[HSE] Cd2HgZn3S6 (P3m1): calculated band gap = 1.86 eV
[HSE12s+SOC] Ti4C2AsSe (P-6m2): calculated band gap = 0.00 eV
[vdW-DF-C09] As3Ga2In2N (Cm): calculated band gap = 0.00 eV
[HSE] Bi7Sb (R3m): calculated band gap = 0.00 eV